Formula	Space group	System	Theory	Remark	Result
HfSiO4	I41/amd, no. 141	aluminum–hydrogen complex (Al_Si–H_i), charge 0, C1 symmetry, local vibrational mode: the 3rd highest of 4, a bend or wag of H across its bond to O, in a phonon gap	DFT (r2SCAN)	its lab check passed, but had no case like this	harmonic wavenumber 775 cm-1; harmonic wavenumber (¹⁸O in place of ¹⁶O at an O 0.98 Å from the defect's H) 770 cm-1
amorphous In-Ga oxide (In:Ga = 3:1)	-	O atom (bonded to 3 In and 1 Ga at 2.00 to 2.18 Å), defect-free, quenched sample 1	DFT (r2SCAN)	such values missed their lab check; a learned potential made the glass	quadrupole coupling C_Q of ¹⁷O -1.65 MHz; field-gradient asymmetry η 0.77
reaction Ru(tmm)(CO)3* → Ru(CO)3* + tmm* on Ru(0001) precovered with 3.8 NH per nm²	-	1.59 nm² cell, tmm: trimethylenemethane	RPBE//rev-vdW-DF2	an adsorbed state may be short-lived; the barrier may be too high, as the path starts above the reactants' lowest state; DFT didn't follow the whole path	activation barrier from the adsorbed reactant 0.83 eV
amorphous 5:1:3 indium-gallium-zinc oxide	-	In atom (bonded to 6 O; to 5 O without the defect; 3.60 Å from the defect) at an O vacancy (charge 0; the missing O was bonded to 3 In and 1 Ga; nearest metals In at 2.0 Å, In at 2.1 Å, In at 2.3 Å, Ga at 2.6 Å and In at 3.5 Å)	HSE06 on r2SCAN geometries	such values missed their lab check, which had only other elements; a learned potential made the glass; it may ionize in a larger cell	quadrupole coupling C_Q of ¹¹⁵In -333 MHz
the gas-phase dissociative electron attachment e⁻ + ZnMe(dmae) → Zn(dmae)⁻ (rearranged) + CH3	-	dmae: 2-dimethylaminoethoxo	PBE0-D3(BJ)//ωB97X-D3(BJ)	not checked against measurements	thermochemical threshold energy at 0 K 1.91 eV
TaCl(NH2)(g) dissociating to TaCl(g) and NH2(g)	-	-	CCSD(T)//ωB97X-D3(BJ)	not checked against measurements; a ground state's spin is unsure	bond dissociation energy at 0 K 4.56 eV
fluorinated β-Ga2O3(010), with 2.9 terminal F and 8.7 bridging F per nm²	-	etch step *GaF3 + HF(g) → *GaF3-F + H (on 1 O) (HF splitting its H-F bond), simulation box with 1.37 nm² in-plane area	r2SCAN+rVV10	not checked against measurements; the surface is metastable, as it has a lower form	activation barrier (from the adsorbed state) 1.09 eV; transition-state energy (relative to the separated reactants) -0.30 eV; reverse barrier 0.66 eV
amorphous InGaZnO4 generated with a cooling rate of 270 K/ps	-	Ga atom (bonded to 4 O; 3.15 Å from the defect) at an O vacancy holding one H (charge -1; as H on metal; the missing O was bonded to 2 In and 1 Ga; nearest metals In at 1.8 Å, Ga at 2.1 Å, In at 2.4 Å, In at 3.5 Å and Ga at 3.5 Å)	HSE06 on r2SCAN geometries	such values missed their lab check; a learned potential made the glass; it may ionize in a larger cell; metals trap two of the electrons, and in HSE06 such forms are almost never as stable as charge +1	quadrupole coupling C_Q of ⁷¹Ga 30.7 MHz
gas-phase reaction [GaMe2(OEt)]2 → 2 GaMe2(OEt)	-	-	r2SCAN-D4//PBE0-D3(BJ)	not checked against measurements	dissociation enthalpy at 298 K 189.6 kJ/mol
amorphous In-Ga-Zn oxide (In:Ga:Zn = 3:2:1)	-	In atom (bonded to 6 O; 2.71 Å from the defect) at an O vacancy holding two H (charge +2; as one H on metal and a hydroxyl; the missing O was bonded to 2 In and 1 Zn; nearest metals In at 1.9 Å, Zn at 2.3 Å, In at 2.6 Å, Ga at 2.9 Å and Ga at 3.3 Å)	LAK on r2SCAN geometries	such values missed their lab check, which had only other elements; a learned potential made the glass	quadrupole coupling C_Q of ¹¹⁵In -297 MHz
La-doped wurtzite AlN (25% of cations replaced), dopants in full columns along [0001]	-	free of stress, Al36La12N48 per cell, easiest unconstrained route found for 180° polarization switching in 48 formula units	DFT (LDA)	not checked against measurements	switching barrier 68.3 meV per formula unit
the gas-phase protolysis IrH(CO)4 + CH3OH → Ir(CH3O)(CO)4 + H2	-	-	ωB97X-D3(BJ)	-	Ir-H distance (reacting bond in the first reactant) 1.62 Å; Ir-H Mayer bond order (reacting bond in the first reactant) 0.76; Hirshfeld charge on the Ir in the first reactant -0.02 e; H-O distance (reacting bond in the second reactant) 0.96 Å; H-O Mayer bond order (reacting bond in the second reactant) 0.98
otherwise H-terminated Si(001)-(2×1) with rebonded SB steps	-	reaction GeH4(g) → GeH3* + H* (dissociative adsorption) at the two atoms of the upper terrace's last dimer (bare Si and bare Si), slab model with a 4.73 nm² lateral cell	transition-state theory on HSE06-D3(BJ)//r2SCAN+rVV10 with a CCSD(T) cluster correction	r2SCAN+rVV10 missed its lab check on barriers	log10 of the rate of crossing the barrier in s⁻¹ (from the gas at 1 Torr, per free site, 400 °C) 0.3; log10 of the rate of crossing the barrier in s⁻¹ (from the gas at 1 Torr, per free site, 600 °C) 0.9; log10 of the rate of crossing the barrier in s⁻¹ (from the gas at 1 Torr, per free site, 800 °C) 1.3; log10 of the rate of crossing the barrier in s⁻¹ (from the gas at 1 Torr, per free site, 1000 °C) 1.6
subsurface interstitial H under the Co/Si-terminated CoSi(100) surface	-	1.3 H atoms/nm², most stable site up to 2.15 Å deep	BEEF-vdW on rescaled rev-vdW-DF2 geometries	the same calculation in rev-vdW-DF2 missed its lab check on pure metals	energy relative to H on the surface 0.91 eV
the reaction (Cp)* + O* → cyclo[CCHCHCHCH]* + OH* on W(110)	-	-	harmonic transition-state theory on RPBE//rev-vdW-DF2	-	log10 of the forward rate constant in s⁻¹ (200 °C, per site at unit coverages) -1.8; log10 of the forward rate constant in s⁻¹ (300 °C, per site at unit coverages) 0.8; log10 of the forward rate constant in s⁻¹ (400 °C, per site at unit coverages) 2.7; log10 of the backward rate constant in s⁻¹ (300 °C, per site at unit coverages) 9.7
OH-terminated amorphous SiO2 (4.1 OH nm⁻²)	-	reaction BuCCH → C6H10(HO)* (in which the surface's Si-O bond parts, with what it took from the surface in brackets; BuCCH = 1-hexyne), 1.45 nm² of surface per supercell	r2SCAN+rVV10	one patch of a glass that a learned potential made; the slab has a lower form	Bader charge of the reacting Si atom at the transition state 3.29 e; Bader charge of the reacting O atom at the transition state -1.33 e
gaseous TiFCl2⁻	-	triplet, anion of: dichlorofluorotitanium	ωB97M-V//ωB97X-D3(BJ)	the singlet is spin-contaminated, so the true gap may differ much	electronic energy of the singlet relative to the triplet 0.20 eV
HexSH adsorbed on amorphous Si3N4 with 4.3 NH2 and 4.3 NH per nm²	-	molecular adsorption, coverage 0.86 nm⁻²	r2SCAN+rVV10	one small patch, and a learned potential made the glass; the surface is metastable, as it has a lower form	net Bader charge on the adsorbate -0.03 e; vacuum level shift on adsorption 0.07 eV
a free-standing (010) film of 2 cation layers cut from polar orthorhombic (Pca21) Hf0.5Zr0.5O2	-	polar axis c, Hf and Zr in alternate planes, bare	r2SCAN+rVV10	not checked against measurements; the film left that phase as it relaxed, and what it became depends on the search	excess stress per face along the cell's 5.06 Å edge (positive if tensile) -1.63 N/m; excess stress per face perpendicular to the cell's 5.06 Å edge (positive if tensile) -1.93 N/m; magnitude of the shear excess stress per face along the cell's 5.06 Å edge 0.02 N/m
the first intermediate in the aqueous cleavage of the Si-N bond of Si(OH)3-NHCH3 (a cluster model of SiCN) by water	-	3 further explicit waters, in pure water, associative path; at this point: adduct	B3LYP-D4/C-PCM	-	Si-N distance (bond to the leaving group) 1.939 Å
Ti(NH)Br2(a) → Ti(NH)Br(a) + Br(a) on TiN(100)-N/Ti	-	-	harmonic transition-state theory on RPBE//rev-vdW-DF2	-	log10 of the forward rate constant in s⁻¹ (200 °C) 1.9; log10 of the forward rate constant in s⁻¹ (300 °C) 3.8; log10 of the forward rate constant in s⁻¹ (400 °C) 5.1; log10 of the backward rate constant in s⁻¹ (300 °C, per site at unit coverages) 10.1
the reaction Ni(CH2CHCH)* → Ni* + CH2CHCH* on Ni/Si-terminated NiSi(111)	-	-	harmonic transition-state theory on rev-vdW-DF2	this method missed its lab check on barriers; the saddle has no imaginary mode on a rigid slab	log10 of the forward rate constant in s⁻¹ (200 °C) 5.5; log10 of the forward rate constant in s⁻¹ (300 °C) 6.8; log10 of the forward rate constant in s⁻¹ (400 °C) 7.6; log10 of the backward rate constant in s⁻¹ (300 °C, per site at unit coverages) 6.3
OH-terminated amorphous TiO2 (4.1 OH nm⁻²)	-	reaction [C6H6N]* + MoO2Cl2 → Cl* + [C6H6N]MoO2Cl at a full inhibitor layer of aniline (bound by aniline + OH* → C6H6N* + H2O; 2.7 per nm²), less one molecule per cell,, 1.46 nm² supercell, gas pressure 10 Pa	transition-state theory on rev-vdW-DF2//r2SCAN+rVV10	not checked against measurements; one patch of a glass that a learned potential made; the separated products may be too high; with estimated vibrations	Arrhenius activation energy of desorption of the gaseous product (400 °C) 0.78 eV; log10 of the rate constant of desorption of the gaseous product in s⁻¹ (400 °C) 13.0
gas-phase dissociative electron attachment e⁻ + BCl2(NMe2) → BCl(NMe2)⁻ + Cl	-	-	B2GP-PLYP-D3(BJ)//ωB97X-D3(BJ)	not checked against measurements	thermochemical threshold energy at 0 K 4.64 eV
Ir	Fm-3m	free-standing 3 nm thick (110) film, 22 atomic layers, 300 K, current along [001]	RPBE on rescaled r2SCAN geometries	not checked against measurements	ballistic conductance per width 49.5 G₀/nm; ballistic conductance per cross-sectional area 1.27 ×10¹⁵ S/m²; ratio to the bulk's ballistic conductance per area 0.631; ratio to the bulk's conductivity (at the same constant relaxation time) 0.395
water-solvated [MoO2(H2PO4)(OH)(H2O)2] complex	-	distorted octahedral, singlet, ligand bound by 1 phosphoryl O, protonated at phosphoryl O ×2; ligand, in any protonation state: phosphate	ωB97M-V/SMD//B3LYP-D4 with no outer waters	-	intrinsic atomic orbital charge on Mo 1.89 e; intrinsic atomic orbital charge on the H2PO4 ligand -0.56 e; mean intrinsic atomic orbital charge per oxo ligand -0.58 e; mean intrinsic atomic orbital charge per water ligand 0.10 e; intrinsic atomic orbital charge on the hydroxide ligand -0.37 e; intrinsic atomic orbital charge on the most positive H 0.448 e
Si2N2O	Cmc21	vacancy of N, charge 0, spin 1/2, about C1 symmetry, nucleus: O with 2 Si at 1.62 to 1.63 Å, 1.62 Å from the atom with the most spin	hybrid DFT (HSE06)	a lower, rearranged state exists; the state is in doubt	net p spin on the atom (in its PAW sphere) 0.045 electrons
Co substituting for Ni at the Σ3 (112)[1-10] symmetric tilt grain boundary in CsCl-type NiAl	-	4.98 solute atoms per nm²	DFT (PBEsol)	the solute's site lies off the boundary plane; the functionals differ on the solute's moment	magnetic moment of the Co solute 0.00 μB
plasma-free, thermal ALD of MnP-type RhSi on its own Si-terminated (011) face (indexed with b < a < c), dosing RhH(PF3)4 before SiH3CH3	-	doses: 10 Pa for 2 s then 100 Pa for 10 s, with 5 s purges	a mean-field microkinetic model on optB88-vdW//rev-vdW-DF2 (worse than guessing on published processes)	this model missed its lab check; growth from the precursor alone may be false; saturation is unsure, as dense layers rebuild the surface; no growth of RhSi, with solid C favoured; that may be false, as this functional puts deposition too far uphill	net Rh growth per cycle (100 °C) 0.00 atoms/nm²; net Si growth per cycle (100 °C) 0.00 atoms/nm²; net Rh growth per cycle (300 °C) 0.022 atoms/nm²; net Si growth per cycle (300 °C) 0.029 atoms/nm²
gas-phase reaction Ru(cyclo[CHCHCHCHN])(EtCp) + Si(NH2)4 → Ru(NHSi(NH2)3)(EtCp) + cyclo[CHCHCHCHNH]	-	second reactant: a molecular model of an amino group; surface modeled: silicon nitride	ωB97X-D3(BJ)	another of the model's groups binds in the highest saddle, which may lie too low	activation entropy at 298 K and 1 bar (from separated reactants, singlet path) -182.8 J/(mol K); zero-point contribution to the activation enthalpy (from separated reactants, singlet path) -6.2 kJ/mol
the aqueous oxidation of the Si-H bond of SiH2(GeH3)-H (a cluster model of SiGe) by H2O2	-	3 further explicit waters, etchant at 1 mol/L, multistep oxidation	PBE0-D3(BJ)/SMD//B3LYP-D4	this method missed its lab check; the change with temperature is unreliable	log10 of the Eyring rate per bond in s⁻¹ (80 °C, 1 mol/L of etchant) -6.8
OsSi	Pm-3m, no. 221	silicon-on-osmium-site plus osmium monovacancy pair	DFT (r2SCAN)	not checked against measurements; its lowest form is 2 × Os vacancy plus Si interstitial; uses lower magnetic states in which it wasn't relaxed	migration volume 3.2 Å³; Vineyard attempt frequency 31 THz; magnitude of the saddle's imaginary frequency 1.7 THz